Formula  Case  Theory  Remark  Result
bare amorphous InGaZnO4  reaction AlMe2* → AlMe* + Me* (further dissociation; following AlMe3 → AlMe2* + Me*; the grafted Al is bonded to two O of the surface), 1.16 nm² cell  RPBE//r²SCAN+rVV10  not checked against measurements; one patch of a glass that a learned potential made  activation barrier 0.23 eV; reverse barrier 1.06 eV
SiO2(101) surface (α-cristobalite) bearing 4.9 OH/nm² as single silanols  reaction O-H* + TaCl5 → O-TaCl4* + HCl (first ligand exchange), 1.63 nm² cell  RPBE//r²SCAN+rVV10  r2SCAN+rVV10 missed its lab check on barriers  activation barrier (from the adsorbed state) 0.58 eV; transition-state energy (relative to the separated reactants) 0.77 eV; reverse barrier (from an intermediate) 0.56 eV; overall barrier (largest rise from any state to a later one, desorption included) 0.77 eV
F-terminated Si(100)-(2×1), one F per dimer atom  etch step (*Si)2(*SiF)SiF + HF(g) → (*Si)2SiF2 + *SiHF (HF breaking the Si-Si dimer bond), 1.18 nm² cell  RPBE//r²SCAN+rVV10  r2SCAN+rVV10 missed its lab check on barriers  activation barrier (from the adsorbed state) 1.43 eV; transition-state energy (relative to the separated reactants) 1.50 eV; reverse barrier 2.40 eV; overall barrier (largest rise from any state to a later one) 1.50 eV
a-SiCN:H with 21 at.% H (modeled as Si46N32C26H28)  reaction Si-C + NH3 → Si-NH2 + H-C of one molecule with one Si-C bond, at one 1.9 Å bond picked as typical, with the attacked Si bonded to 2 N and 2 C, and the leaving C to 2 H and 2 Si at angles of 107°, 110° and 112° to the bond  r²SCAN on r²SCAN+rVV10 geometries  barely checked against measurements; the glass is a bond-switching model; other bonds change too; this glass's gap and easiest reactions may be those of defects; probably about 0.2 eV too low, to judge by coupled cluster on molecules; the highest of 2 saddles; includes the molecule's move from another atom, where it may react more easily; a higher saddle may lie on the way  activation barrier (from the molecule's lowest state beside the bond) 0.76 eV
pristine Mo(110)  reaction MeSH → CH3S* + H* (by C-H scission; MeSH = methanethiol), 1.12 nm² cell  optB88-vdW//r²SCAN+rVV10  r2SCAN+rVV10 missed its lab check on barriers  activation barrier (from the adsorbed state) 0.79 eV; transition-state energy (relative to the separated reactants) -0.78 eV
β-Si3N4(0001) bearing 6.0 NH2 groups and 6.0 NH groups per nm²  reaction N-HfCl3* + N2H4 → N-HfCl2(NHNH2)* + HCl (co-reactant's ligand exchange; following N-H* + HfCl4 → N-HfCl3* + HCl; the grafted Hf is bonded to one N and three NH2 of the surface), 1.50 nm² cell  HSE06-D3(BJ)//r²SCAN+rVV10  r2SCAN+rVV10 missed its lab check on barriers; a higher saddle may lie on the way  activation barrier (from an intermediate) 1.18 eV; transition-state energy (relative to the separated reactants) 0.50 eV; reverse barrier (from an intermediate) 1.10 eV; overall barrier (largest rise from any state to a later one, desorption included) 1.70 eV
otherwise H-covered Si(110)  reaction SiH3* + H* → SiH2* + H2(g) (elimination from an adsorbed fragment; the group's H leaves with the other site's H) at two bonded surface atoms (Ge-SiH3 and Ge-H), 1.25 nm² cell  HSE06-D3(BJ)//r²SCAN+rVV10 with a CCSD(T) cluster correction  not checked against measurements; may be too high, as the path was followed without spin  activation barrier 2.58 eV
hydroxylated m-ZrO2(-111), bridging OH coverage 4.5 nm⁻²  reaction O-H* + Mo(NMe2)4 → O-Mo(NMe2)3* + HNMe2 (Mo(NMe2)4 = tetrakis(dimethylamido)molybdenum), 1.33 nm² cell  optB88-vdW//r²SCAN+rVV10  r2SCAN+rVV10 missed its lab check on barriers; a lower path may exist; includes a rearrangement of the surface; its electronic state is in doubt  activation barrier (from the adsorbed state) 0.45 eV
bare GaN(10-10)  etch step CF4(g) → CF3 (on 1 Ga and 1 N) + F (on 1 Ga) (CF4 breaking its C-F bond), 0.99 nm² cell  rev-vdW-DF2//r²SCAN+rVV10  not checked against measurements  activation barrier (from the adsorbed state) 1.54 eV; transition-state energy (relative to the separated reactants) 1.34 eV; reverse barrier 3.92 eV; overall barrier (largest rise from any state to a later one) 1.54 eV
Cu2O(100) with 5.6 bridging OH per nm² (a model of copper's native oxide)  reaction Hacac → acac* + H* (by O-H scission; Hacac = acetylacetone (enol)), 1.43 nm² cell  r²SCAN+rVV10  this method missed its lab check on barriers  activation barrier (from the adsorbed state) 0.66 eV; transition-state energy (relative to the separated reactants) -0.24 eV
H-covered 4H-SiC(0001) with bilayer steps, apart from the reacting sites  reaction CH3* → CH2* + H* (decomposition of an adsorbed fragment; the group's H moves to a surface C atom that is two bonds from its site) at two neighbouring atoms of a step's edge (C-CH3 and bare C), 2.62 nm² cell  rev-vdW-DF2//r²SCAN+rVV10  r2SCAN+rVV10 missed its lab check on barriers  activation barrier 1.20 eV; reverse barrier 1.43 eV
bare TiN(100)  reaction WF6 → WF5* + F* at a full inhibitor layer of acetylacetone (enol) (bound by Hacac → C5H7O2* + ½ H2; 3.4 per nm²), 1.78 nm² cell  rev-vdW-DF2//r²SCAN+rVV10  not checked against measurements; its electronic state is in doubt; the adsorbed precursor is ionized, so this holds only at about one per cell  activation barrier (from the adsorbed state) 2.46 eV
bare monoclinic HfO2(001)  etch step CH2F2(g) → CH2F (on 1 Hf and 1 O) + F (on 2 Hf) (CH2F2 breaking its C-F bond), 1.06 nm² cell  rev-vdW-DF2//r²SCAN+rVV10  not checked against measurements; the surface is metastable, as it has a lower form  activation barrier (from the adsorbed state) 0.98 eV; transition-state energy (relative to the separated reactants) 0.37 eV; reverse barrier 3.42 eV
amorphous Si2N2O terminated with 1.7 NH2, 3.4 OH and 3.4 NH groups per nm²  etch step (*NH)2(*O)Si(OH) + HF(g) + H2O(g) → (*NH)(*O)SiF(OH) + *NH2 + H2O(g) (HF breaking the Si-N back bond, with H2O as the proton's relay), at the Si that starts bonded to O at 1.62, O at 1.66, N at 1.70 and N at 1.73 Å, whose 1.73 Å bond breaks, 1.18 nm² cell  r²SCAN+rVV10  this method missed its lab check on barriers; its edge-sharing tetrahedra may be unusually reactive; one patch of a glass that a learned potential made; one site of one small amorphous model; the surface is metastable, as it has a lower form  activation barrier (from the adsorbed state) 1.04 eV; transition-state energy (relative to the separated reactants) -0.41 eV; reverse barrier (from the adsorbed products) 1.52 eV
clean (110)-oriented InAs surface  reaction P (adatom) + As (top layer) → P (top layer) + As (adatom) (an adatom's exchange into the top layer), 1.57 nm² cell  rev-vdW-DF2//r²SCAN+rVV10  not checked against measurements; a lower path may exist  activation barrier 0.49 eV; reverse barrier 0.60 eV; overall barrier (largest rise from any state to a later one) 0.49 eV
pristine W(110)  reaction C4H9* + NH3 → C4H10 + NH2* at a full inhibitor layer of butanethiol (bound by BuSH → C4H9* + S* + ½ H2; 2.7 per nm²), 1.48 nm² cell  RPBE//r²SCAN+rVV10  r2SCAN+rVV10 missed its lab check on layers' densities and losses; includes a rearrangement of the surface  activation barrier (from the adsorbed state) 0.70 eV